| Compound | System | Method | Remark | Result |
|---|---|---|---|---|
| amorphous InGaZnO4 with a low mass density of 5.24 g cm⁻³ | O vacancy (charge +1; the missing O was bonded to 1 In, 1 Ga and 1 Zn; nearest metals Ga at 1.5 Å, Zn at 2.0 Å, In at 2.4 Å, Zn at 3.0 Å and In at 3.6 Å) | LAK on r2SCAN geometries | not checked against measurements; a learned potential made the glass; this form is never the stable one in HSE06 | standard deviation of the full EPR spectrum due to In, Ga and H hyperfine splittings 63.2 mT; residual In, Ga and H hyperfine-induced ESR width without the dominant nucleus (SD of the full spectrum about its centre) 11.7 mT; normalized participation ratio of the spin density (~170-atom cell) 0.043 |
| amorphous In-Ga-Zn-O (In:Ga:Zn = 1:4:1) | O vacancy holding one H (charge 0; as H on metal; the missing O was bonded to 3 Ga; nearest metals Ga at 1.8 Å, Ga at 2.0 Å, Ga at 2.3 Å, In at 2.9 Å and Zn at 3.1 Å) | HSE06 on r2SCAN geometries | not checked against measurements; a learned potential made the glass; the structure isn't a minimum in HSE06; this form is never the stable one in HSE06 | standard deviation of the full EPR spectrum due to In, Ga and H hyperfine splittings 540.8 mT; residual In, Ga and H hyperfine-induced ESR width without the dominant nucleus (SD of the full spectrum about its centre) 12.1 mT; normalized participation ratio of the spin density (~170-atom cell) 0.035 |
| amorphous In-Ga-Zn-O (In:Ga:Zn = 1:3:2) | O vacancy holding one H (charge 0; as H on metal; the missing O was bonded to 3 Ga; nearest metals Ga at 1.7 Å, Ga at 2.0 Å, Ga at 2.1 Å, Ga at 3.4 Å and Ga at 3.6 Å) | DFT-r2SCAN | not checked against measurements; a learned potential made the glass; this form is never the stable one in HSE06 | standard deviation of the full EPR spectrum due to In, Ga and H hyperfine splittings 77.8 mT; residual In, Ga and H hyperfine-induced ESR width without the dominant nucleus (SD of the full spectrum about its centre) 34.1 mT; normalized participation ratio of the spin density (~170-atom cell) 0.043 |
| amorphous gallium zinc oxide with an atomic Ga:Zn ratio of 1:5 | O vacancy (charge +1; the missing O was bonded to 4 Zn; nearest metals Zn at 1.8 Å, Zn at 2.1 Å, Zn at 2.3 Å, Zn at 2.5 Å and Zn at 3.4 Å) | LAK on r2SCAN geometries | not checked against measurements; a learned potential made the glass; this form is never the stable one in HSE06 | standard deviation of the full EPR spectrum due to In, Ga and H hyperfine splittings 1.4 mT; residual In, Ga and H hyperfine-induced ESR width without the dominant nucleus (SD of the full spectrum about its centre) 0.5 mT; normalized participation ratio of the spin density (~150-atom cell) 0.082 |